Calculated properties

Crystal & Symmetry & System & Theory & Remark & Result \\
\hline
Au$_4$GeBi$_2$ & No. 11 & neutral Ge self-interstitial (Ge$_{i}$), 28-atom cell & HSE & - & density of states N(E) averaged over approximately E$_F$ ± 0.4 eV 0.319 states/eV per atom \\
CsVSe$_2$ & No. 15 & - & PBEsol+SOC & - & density of states N(E) averaged over approximately E$_F$ ± 0.2 eV 0.634 states/eV per atom; maximum local spin moment 0.674 μ_B; largest orbital moment magnitude on any atom 0.004 μ_B \\
Rh4Co & I4/m & (110) surface, 4.2 Å film & vdW-DF-C09 & - & density of states N(E) averaged over approximately E$_F$ ± 0.2 eV 2.246 states/eV per atom; spin polarisation near the Fermi level -10.07 %; maximum local spin moment 1.869 μ_B \\
RbO4Br & Pnma & (100) surface, 4.7 Å film & PBEsol+D3(BJ) & - & calculated band gap 4.14 eV \\
Ba$_3$ZrCr$_2$O$_9$ & No. 164 & neutral Cr vacancy defect (VCr), 30-atom cell, from the pure elements & BEEF-vdW & doubtful: it includes the strain energy of another functional's geometry & E$_{form}$ 6.61 eV \\
Ti6N2O & P-31m & (10-10) surface, 17.8 Å film & GGA-PBEsol & - & density of states N(E) averaged over approximately E$_F$ ± 0.2 eV 0.831 states/eV per atom \\
ordered LaSi$_{0.125}$Ge$_{0.875}$ & No. 8 & - & PET-MAD-S 1.6 (machine-learned potential) & - & formation energy per atom -0.91 eV/atom \\
La$_2$YSb$_2$ & No. 127 & Si at the Sb position (SiSb), 1 in 16 & HSE & - & substitution energy E$_{sub}$ 1.08 eV \\